{"formula": "CoSi", "sg": "P213, #198", "case": "unsupported (100) film with a thickness of 0.66 nm, made, thickness 12 atomic layers, two mixed Co/Si surfaces, each cut 0.87 Å above the underlying Co/Si layer", "xc": "PBEsol on rescaled r²SCAN geometries", "remark": "not checked against measurements", "energy per atom relative to the bulk crystal at 0 K [eV/atom]": 0.454, "energy relative to bulk, normalised to the nominal surface area (T = 0 K) [J m⁻²]": 2.27}
{"formula": "Cu", "sg": "Fm-3m, #225", "case": "free-standing [100] NW (diameter 0.75 nm), 14 atoms in one repeat length", "xc": "DFT-r2SCAN", "remark": "not checked against measurements", "energy per atom relative to the bulk crystal at 0 K [eV/atom]": 0.749, "energy relative to bulk, normalised to the nominal surface area (T = 0 K) [J m⁻²]": 1.98}
{"formula": "MoP", "sg": "P-6m2", "case": "free-standing 1.13 nm thick (11-20) film, 7 atomic layers", "xc": "RPBE on rescaled r²SCAN geometries", "remark": "not checked against measurements", "energy per atom relative to the bulk crystal at 0 K [eV/atom]": 0.354, "energy relative to bulk, normalised to the nominal surface area (T = 0 K) [J m⁻²]": 2.20}
{"formula": "Mo", "sg": "Im-3m, #229", "case": "unsupported (100) film with a thickness of 0.95 nm, made, 6 monolayers", "xc": "DFT-r2SCAN", "remark": "not checked against measurements", "energy per atom relative to the bulk crystal at 0 K [eV/atom]": 0.715, "energy relative to bulk, normalised to the nominal surface area (T = 0 K) [J m⁻²]": 3.45}
{"formula": "CuAl2", "sg": "I4/mcm, #140", "case": "unsupported (100) film with a thickness of 2.9 nm, made, 29 atomic planes, both surfaces truncated at the Al plane 1.09 Å above the next Al plane", "xc": "PBEsol on rescaled r²SCAN geometries", "remark": "not checked against measurements", "formation energy per atom relative to the bulk compound at 0 K (chemical potential of excess atoms taken from aluminum metal) [eV/atom]": 0.081, "surface energy per nominal area at 0 K (excess atoms referenced to Al metal) [J m⁻²]": 1.30}
{"formula": "CoAl", "sg": "Pm-3m, #221", "case": "free-standing [110] NW (diameter 1.31 nm), 48 atoms per unit cell, composition Al24Co24", "xc": "r²SCAN on rescaled PBEsol geometries", "remark": "not checked against measurements", "energy per atom relative to the bulk crystal at 0 K [eV/atom]": 0.590, "energy relative to bulk, normalised to the nominal surface area (T = 0 K) [J m⁻²]": 2.76}
{"formula": "TiSi2", "sg": "Fddd, #70", "case": "unsupported (111) film with a thickness of 1.24 nm, made, a < b < c setting, 20 atomic planes, Si-terminated top and bottom, as-cut spacing of 0.28 Å to the next Si plane", "xc": "DFT-r2SCAN", "remark": "not checked against measurements; partly reconstructed from the ideal cut", "excess energy with respect to bulk at 0 K with diamond-cubic silicon as the reference for surplus atoms [eV/atom]": 0.280, "E_excess/A_nominal at 0 K (surplus atoms vs. diamond Si) [J m⁻²]": 1.99}
{"formula": "Ir", "sg": "Fm-3m, #225", "case": "unsupported (100) film with a thickness of 0.19 nm, made, thickness of 1 atomic plane", "xc": "RPBE on rescaled r²SCAN geometries", "remark": "not checked against measurements; the relaxation wasn't fully converged", "energy per atom relative to the bulk crystal at 0 K [eV/atom]": 2.644, "energy relative to bulk, normalised to the nominal surface area (T = 0 K) [J m⁻²]": 2.80}
{"formula": "IrAl", "sg": "Pm-3m", "case": "free-standing 0.49 nm diameter [110] nanowire, 6 atoms per repeat, as Al3Ir3", "xc": "RPBE on rescaled r²SCAN geometries", "remark": "not checked against measurements", "energy per atom relative to the bulk crystal at 0 K [eV/atom]": 1.655, "energy relative to bulk, normalised to the nominal surface area (T = 0 K) [J m⁻²]": 2.37}
{"formula": "MoSi2", "sg": "I4/mmm, #139", "case": "free-standing [001] NW (diameter 0.63 nm), 18 atoms per unit cell, composition Mo6Si12", "xc": "PBEsol on rescaled r²SCAN geometries", "remark": "not checked against measurements", "energy per atom relative to the bulk crystal at 0 K [eV/atom]": 1.339, "energy relative to bulk, normalised to the nominal surface area (T = 0 K) [J m⁻²]": 2.52}
{"formula": "RuAl", "sg": "Pm-3m, #221", "case": "free-standing [100] NW (diameter 0.48 nm), 4 atoms per unit cell, composition Al2Ru2", "xc": "PBEsol on rescaled r²SCAN geometries", "remark": "not checked against measurements", "energy per atom relative to the bulk crystal at 0 K [eV/atom]": 1.995, "energy relative to bulk, normalised to the nominal surface area (T = 0 K) [J m⁻²]": 2.88}
{"formula": "Ag", "sg": "Fm-3m, #225", "case": "unsupported (110) film with a thickness of 0.44 nm, made, 3 monolayers", "xc": "RPBE on rescaled r²SCAN geometries", "remark": "not checked against measurements", "energy per atom relative to the bulk crystal at 0 K [eV/atom]": 0.352, "energy relative to bulk, normalised to the nominal surface area (T = 0 K) [J m⁻²]": 0.68}
{"formula": "Al", "sg": "Fm-3m, #225", "case": "unsupported (111) film with a thickness of 2.99 nm, made, 13 monolayers", "xc": "DFT-r2SCAN", "remark": "not checked against measurements", "energy per atom relative to the bulk crystal at 0 K [eV/atom]": 0.061, "energy relative to bulk, normalised to the nominal surface area (T = 0 K) [J m⁻²]": 0.92}
{"formula": "ZrN", "sg": "Fm-3m, #225", "case": "unsupported (111) film with a thickness of 0.66 nm, made, 5 atomic planes, top and bottom surfaces terminated by zirconium", "xc": "RPBE on rescaled r²SCAN geometries", "remark": "not checked against measurements", "formation energy per atom relative to the bulk compound at 0 K (chemical potential of excess atoms taken from zirconium metal) [eV/atom]": 0.394, "surface energy per nominal area at 0 K (excess atoms referenced to Zr metal) [J m⁻²]": 1.71}
{"formula": "Nb", "sg": "Im-3m, #229", "case": "unsupported (111) film with a thickness of 2.97 nm, made, 31 monolayers", "xc": "DFT-r2SCAN", "remark": "not checked against measurements", "energy per atom relative to the bulk crystal at 0 K [eV/atom]": 0.191, "energy relative to bulk, normalised to the nominal surface area (T = 0 K) [J m⁻²]": 2.48}
{"formula": "CoSi2", "sg": "Fm-3m", "case": "free-standing 0.87 nm diameter [110] nanowire, 18 atoms per repeat, as Co6Si12", "xc": "RPBE on rescaled r²SCAN geometries", "remark": "not checked against measurements", "energy per atom relative to the bulk crystal at 0 K [eV/atom]": 0.652, "energy relative to bulk, normalised to the nominal surface area (T = 0 K) [J m⁻²]": 1.78}
{"formula": "WSi2", "sg": "I4/mmm, #139", "case": "unsupported (110) film with a thickness of 2.27 nm, made, 10 monolayers", "xc": "RPBE on rescaled r²SCAN geometries", "remark": "not checked against measurements", "energy per atom relative to the bulk crystal at 0 K [eV/atom]": 0.160, "energy relative to bulk, normalised to the nominal surface area (T = 0 K) [J m⁻²]": 2.13}
{"formula": "NiSi2", "sg": "Fm-3m", "case": "free-standing 0.86 nm diameter [100] nanowire, 24 atoms per repeat, as Ni8Si16", "xc": "DFT-r2SCAN", "remark": "not checked against measurements; magnetic here, unlike the bulk, perhaps spuriously", "energy per atom relative to the bulk crystal at 0 K [eV/atom]": 0.635, "energy relative to bulk, normalised to the nominal surface area (T = 0 K) [J m⁻²]": 1.68}
{"formula": "RhAl", "sg": "Pm-3m", "case": "free-standing 1.2 nm diameter [110] nanowire, 36 atoms per repeat, as Al18Rh18", "xc": "PBEsol on rescaled r²SCAN geometries", "remark": "not checked against measurements", "energy per atom relative to the bulk crystal at 0 K [eV/atom]": 0.724, "energy relative to bulk, normalised to the nominal surface area (T = 0 K) [J m⁻²]": 2.64}
{"formula": "NiSi", "sg": "Pnma", "case": "free-standing 1.09 nm diameter [100] nanowire, 40 atoms per repeat, as Ni20Si20", "xc": "PBEsol on rescaled r²SCAN geometries", "remark": "not checked against measurements; partly reconstructed from the ideal cut", "energy per atom relative to the bulk crystal at 0 K [eV/atom]": 0.564, "energy relative to bulk, normalised to the nominal surface area (T = 0 K) [J m⁻²]": 2.08}
{"formula": "Co", "sg": "Fm-3m, #225", "case": "free-standing [100] NW (diameter 0.73 nm), 14 atoms in one repeat length", "xc": "DFT-PBEsol", "remark": "not checked against measurements", "energy per atom relative to the bulk crystal at 0 K [eV/atom]": 1.119, "energy relative to bulk, normalised to the nominal surface area (T = 0 K) [J m⁻²]": 3.16}
{"formula": "Ru", "sg": "P63/mmc, #194", "case": "free-standing [10-10] NW (diameter 0.94 nm), 24 atoms in one repeat length", "xc": "DFT-r2SCAN", "remark": "not checked against measurements; magnetic here, unlike the bulk, perhaps spuriously", "energy per atom relative to the bulk crystal at 0 K [eV/atom]": 1.223, "energy relative to bulk, normalised to the nominal surface area (T = 0 K) [J m⁻²]": 3.40}
{"formula": "TaN", "sg": "P-6m2, #187", "case": "free-standing [10-10] NW (diameter 0.73 nm), 20 atoms per unit cell, composition Ta10N10", "xc": "RPBE on rescaled r²SCAN geometries", "remark": "not checked against measurements", "energy per atom relative to the bulk crystal at 0 K [eV/atom]": 1.037, "energy relative to bulk, normalised to the nominal surface area (T = 0 K) [J m⁻²]": 2.78}
{"formula": "TiSi", "sg": "Pnma, #62", "case": "free-standing [001] NW (diameter 0.82 nm), 18 atoms per unit cell, composition Ti9Si9", "xc": "RPBE on rescaled r²SCAN geometries", "remark": "not checked against measurements", "energy per atom relative to the bulk crystal at 0 K [eV/atom]": 0.780, "energy relative to bulk, normalised to the nominal surface area (T = 0 K) [J m⁻²]": 1.71}
{"formula": "Pt", "sg": "Fm-3m, #225", "case": "free-standing [111] NW (diameter 0.73 nm), 19 atoms in one repeat length", "xc": "DFT-PBEsol", "remark": "not checked against measurements", "energy per atom relative to the bulk crystal at 0 K [eV/atom]": 1.217, "energy relative to bulk, normalised to the nominal surface area (T = 0 K) [J m⁻²]": 2.37}
{"formula": "NbAs", "sg": "I41md, #109", "case": "unsupported (001) film with a thickness of 2.36 nm, made, 16-atomic-layer slab, asymmetrically terminated, topmost layer Nb", "xc": "RPBE on rescaled r²SCAN geometries", "remark": "not checked against measurements", "energy per atom relative to the bulk crystal at 0 K [eV/atom]": 0.163, "energy relative to bulk, normalised to the nominal surface area (T = 0 K) [J m⁻²]": 1.71}
{"formula": "WC", "sg": "P-6m2, #187", "case": "unsupported (11-20) film with a thickness of 1.75 nm, made, 12 monolayers", "xc": "PBEsol on rescaled r²SCAN geometries", "remark": "not checked against measurements", "energy per atom relative to the bulk crystal at 0 K [eV/atom]": 0.308, "energy relative to bulk, normalised to the nominal surface area (T = 0 K) [J m⁻²]": 4.17}
{"formula": "TaAs", "sg": "I41md, #109", "case": "free-standing [100] NW (diameter 1.01 nm), 16 atoms per unit cell, composition Ta8As8", "xc": "DFT-r2SCAN", "remark": "not checked against measurements; partly reconstructed from the ideal cut", "energy per atom relative to the bulk crystal at 0 K [eV/atom]": 0.772, "energy relative to bulk, normalised to the nominal surface area (T = 0 K) [J m⁻²]": 1.80}
{"formula": "PtSi", "sg": "Pnma, #62", "case": "unsupported (010) film with a thickness of 0.72 nm, made, 4 monolayers", "xc": "DFT-r2SCAN", "remark": "not checked against measurements", "energy per atom relative to the bulk crystal at 0 K [eV/atom]": 0.410, "energy relative to bulk, normalised to the nominal surface area (T = 0 K) [J m⁻²]": 1.57}
{"formula": "W", "sg": "Im-3m, #229", "case": "unsupported (100) film with a thickness of 0.63 nm, made, 4 monolayers", "xc": "RPBE on rescaled r²SCAN geometries", "remark": "not checked against measurements", "energy per atom relative to the bulk crystal at 0 K [eV/atom]": 1.203, "energy relative to bulk, normalised to the nominal surface area (T = 0 K) [J m⁻²]": 3.77}
{"formula": "Al3Sc", "sg": "Pm-3m, #221", "case": "unsupported (110) film with a thickness of 0.43 nm, made, 3 atomic planes, top and bottom surfaces terminated by aluminum", "xc": "PBEsol on rescaled r²SCAN geometries", "remark": "not checked against measurements", "formation energy per atom relative to the bulk compound at 0 K (chemical potential of excess atoms taken from aluminum metal) [eV/atom]": 0.691, "surface energy per nominal area at 0 K (excess atoms referenced to Al metal) [J m⁻²]": 1.41}
{"formula": "IrSi", "sg": "Pnma", "case": "free-standing 0.63 nm thick (001) film, 8 atomic layers, both faces Si-terminated and cut 0.89 Å above the next Ir layer", "xc": "DFT-r2SCAN", "remark": "not checked against measurements", "energy per atom relative to the bulk crystal at 0 K [eV/atom]": 0.651, "energy relative to bulk, normalised to the nominal surface area (T = 0 K) [J m⁻²]": 2.31}